First-principles data

H-substituted anatase TiO2 (I41/amd) ([H] = 4.6×10²⁰ cm⁻³, 0.781% of O sites), periodic dopants in charge state q = 0, undoped lattice parameters from r2SCAN, w/o SOC
functional: LAK on r2SCAN geometries
remark: the same calculation in HSE06 missed its lab check
optical effective mass for the same electron doping modeled by a rigid Fermi-level shift in the undoped host: 0.801 mₑ
bare plasma frequency ω_p of the pristine host under rigid-band n-type doping to the same carrier density: 0.887 eV

S_N-doped cubic BN (F-43m) at 6.25% N-site occupancy (5.3×10^21 cm^-3), periodic dopants in charge state q = 0, undoped lattice parameters from r2SCAN, w/o SOC
functional: HSE06 on r2SCAN geometries
remark: this method missed its lab check
optical effective mass for the same electron doping modeled by a rigid Fermi-level shift in the undoped host: 0.468 mₑ
bare plasma frequency ω_p of the pristine host under rigid-band n-type doping to the same carrier density: 3.96 eV

GaAlAs2 (P-4m2) with Se on 6.25% of the As sites (1.4×10²¹ cm⁻³), ordered alloy, periodic array of neutral dopants, at the undoped r2SCAN lattice, no spin-orbit coupling
functional: TASK on r2SCAN geometries
remark: the same calculation in HSE06 missed its lab check; the sampled k-points may miss some valleys
optical effective mass of the undoped host with the same number of electrons added in a jellium background: 0.377 mₑ
unscreened plasma frequency of the undoped host with the same number of electrons in a jellium background: 2.24 eV

2H-MoSe2 (P63/mmc) with I on 6.25% of the Se sites (2.0×10²¹ cm⁻³), bulk layered crystal, periodic array of neutral dopants, at the undoped r2SCAN+rVV10 lattice, no spin-orbit coupling
functional: TASK on r2SCAN+rVV10 geometries
remark: the same calculation in HSE06 missed its lab check
optical effective mass for the same electron doping modeled by a rigid Fermi-level shift in the undoped host: 0.869 mₑ
bare plasma frequency ω_p of the pristine host under rigid-band n-type doping to the same carrier density: 1.79 eV

GaP (F-43m) with Te on 3.12% of the P sites (7.7×10²⁰ cm⁻³), periodic array of neutral dopants, at the undoped r2SCAN lattice, no spin-orbit coupling
functional: TASK on r2SCAN geometries
remark: the same calculation in HSE06 missed its lab check
optical effective mass for the same electron doping modeled by a rigid Fermi-level shift in the undoped host: 0.402 mₑ
bare plasma frequency ω_p of the pristine host under rigid-band n-type doping to the same carrier density: 1.63 eV

Tl-substituted Si3Ge (P-4m2, 4.17% of the Si sublattice, dopant concentration 1.5×10²¹ cm⁻³), long-range-ordered alloy, q = 0 dopant with periodic images, nearest neighbors 2 Si and 2 Ge, r2SCAN lattice of the undoped host, site point group mm2, no SOC
functional: HSE06 on r2SCAN geometries
remark: this method missed its lab check; another form is close in energy, and other methods may prefer it
optical effective mass of the undoped host at the same hole concentration in the rigid-band approximation: 0.375 mₑ
unscreened free-carrier plasma energy from rigid emptying of the undoped host's valence bands to the same hole concentration: 2.36 eV

Si3Ge (P-4m2) with Be on 6.25% of the Ge sites (7.5×10²⁰ cm⁻³), ordered alloy, periodic array of neutral dopants, at the undoped r2SCAN lattice, no spin-orbit coupling
functional: HSE06 on r2SCAN geometries
remark: this method missed its lab check
optical effective mass of the undoped host at the same hole concentration in the rigid-band approximation: 0.375 mₑ
unscreened free-carrier plasma energy from rigid emptying of the undoped host's valence bands to the same hole concentration: 2.36 eV

SiGe:Be (F-43m, N_Be = 7.3×10²⁰ cm⁻³, 3.12% of Si sites), periodically doped ordered alloy, neutral impurities, r2SCAN cell parameters from before doping, excluding SOC
functional: r2SCAN
remark: the same calculation in HSE06 missed its lab check
optical effective mass of the undoped host at the same hole concentration in the rigid-band approximation: 0.347 mₑ
unscreened free-carrier plasma energy from rigid emptying of the undoped host's valence bands to the same hole concentration: 2.41 eV

Si_B-doped cubic BN (F-43m) at 3.12% B-site occupancy (2.7×10^21 cm^-3), periodic dopants in charge state q = 0, undoped lattice parameters from r2SCAN, w/o SOC
functional: r2SCAN
remark: the same calculation in HSE06 missed its lab check
optical effective mass for the same electron doping modeled by a rigid Fermi-level shift in the undoped host: 0.442 mₑ
bare plasma frequency ω_p of the pristine host under rigid-band n-type doping to the same carrier density: 2.88 eV

F-43m phase of BAs with Mg-for-B substitution at 3.12% of the B positions (doping level 1.1×10²¹ cm⁻³), periodic dopants in charge state q = 0, undoped lattice parameters from r2SCAN, w/o SOC
functional: LAK on r2SCAN geometries
remark: the same calculation in HSE06 missed its lab check
optical effective mass of the undoped host at the same hole concentration in the rigid-band approximation: 0.357 mₑ
unscreened free-carrier plasma energy from rigid emptying of the undoped host's valence bands to the same hole concentration: 2.10 eV

AlP (F-43m) with Zn on 6.25% of the Al sites (1.5×10²¹ cm⁻³), periodic array of neutral dopants, at the undoped r2SCAN lattice, no spin-orbit coupling
functional: HSE06 on r2SCAN geometries
remark: this method missed its lab check
optical effective mass of the undoped host at the same hole concentration in the rigid-band approximation: 0.638 mₑ
unscreened free-carrier plasma energy from rigid emptying of the undoped host's valence bands to the same hole concentration: 1.81 eV

BAs (F-43m) with Sn on 6.25% of the B sites (2.3×10²¹ cm⁻³), periodic array of neutral dopants, at the undoped r2SCAN lattice, no spin-orbit coupling
functional: LAK on r2SCAN geometries
remark: the same calculation in HSE06 missed its lab check
optical effective mass for the same electron doping modeled by a rigid Fermi-level shift in the undoped host: 0.419 mₑ
bare plasma frequency ω_p of the pristine host under rigid-band n-type doping to the same carrier density: 2.74 eV